First-principles data

formula	case	functional	remark	binding energy (positive if bound) relative to 2 separate atoms of interstitial H 4.6 Å into the amorphous Al2O3 (Fermi level at the VBM of 4H-SiC) [eV]
V_O–2H complex near the Al$_{2}$O$_{3}$/4H-SiC(0001) interface	0.8 Å inside the amorphous Al$_{2}$O$_{3}$ layer from interface 1, which it forms with the Si face ((0001)) of 4H-SiC	DFT (r2SCAN)	one site in one model; a lower structure may be missing; not checked against measurements	1.39